DFT results

| formula | space group | functional | E_form [eV atom⁻¹] | experiment |
|---|---|---|---|---|
| Sc3SnSb2 | Cmcm, No. 63 | r2SCAN | -0.96 | - |
| Nb4NiGe | P4/mcc | r2SCAN+rVV10 | -0.31 | - |
| γ-copper(I) bromide | - | r2SCAN | -0.33 | formation enthalpy = -104.6 kJ/mol (298 K) |
| NiZr2N2 | I4/mmm | PBEsol | -1.55 | - |